Computed values

According to optB86b-vdW, the AbC CbA-stacked PtSSe/HfS₂ heterobilayer with PtSSe on top, ordered S-Pt-Se from the bottom (site order bottom to top, uppercase = anion, coherently strained layers) (remark: not checked against measurements; sensitive to the choice of valence shells) has a stacking energy ΔE_stack relative to the AbC AcB registry of 79.26 meV per unit cell and an interlayer distance between facing atomic planes of 3.527 angstrom.
According to optB86b-vdW, an antiparallel bilayer made of MgCl₂ lying on ZrS₂, stacked midway between the AbC AcB and AbC BaC configurations (site order bottom to top, uppercase = anion, coherently strained layers) (remark: not checked against measurements) has a stacking energy ΔE_stack relative to the AbC AcB registry of 14.81 meV per unit cell, an interlayer distance between facing atomic planes of 3.165 angstrom and a ΔV (top vacuum − bottom vacuum) of 96.5 mV.
According to r2SCAN+rVV10, the SnSSe/ZrS₂ heterobilayer (SnSSe on top, S-Sn-Se from the bottom) with the top layer slid 1/6 of the long cell diagonal from AbC CbA stacking (strain-matched to a common lattice, stacking letters run upward with anion sites capitalized, AbC AcB falls at 1/3) (remark: not checked against measurements) has a stacking energy ΔE_stack relative to the AbC AcB registry of 47.34 meV per unit cell, an interlayer distance between facing atomic planes of 3.385 angstrom and a ΔV (top vacuum − bottom vacuum) of 366.3 mV.